Computed values

| compound | case | theory | remark | E(+2/0) − E_V, with E_V of amorphous Si3N4 [eV] |
|---|---|---|---|---|
| N vacancy near the interface of SiO2 on Si3N4 (model 2) | 6.3 Å into the amorphous Si3N4 from interface 2, at a site bonded to 3 Si | HISS | one site in one model; a metastable level in HSE06; the same calculation in HSE06 missed its lab check | 1.72 |